Simulation summary

amorphous In-Ga mixed oxide with a molar In-to-Ga ratio of 1:5, Ga atom (bonded to 5 O; 3.87 Å from the defect) at interstitial H (charge -1; as a hydroxyl; nearest metals Ga at 2.4 Å, Ga at 2.7 Å, In at 2.7 Å, Ga at 2.8 Å and In at 3.2 Å) / LAK on r²SCAN geometries (remark: such values missed their lab check; a learned potential made the glass; it may ionize in a larger cell; metals trap two of the electrons, and in HSE06 such forms are almost never as stable as charge +1; the sign means little, as η is near 1) / gallium-71 quadrupolar coupling C_Q: 10.5 MHz
amorphous Ga-Zn mixed oxide with a molar Ga-to-Zn ratio of 5:1, Ga atom (bonded to 4 O; 3.03 Å from the defect) at an O vacancy (charge +2; the missing O was bonded to 3 Ga; nearest metals Ga at 1.9 Å, Ga at 2.6 Å, Ga at 2.8 Å, Ga at 3.0 Å and Ga at 3.0 Å) / r²SCAN (remark: such values missed their lab check; a learned potential made the glass; includes a lasting rearrangement of the glass) / gallium-71 quadrupolar coupling C_Q: 22.3 MHz / electric-field-gradient (EFG) asymmetry η: 0.57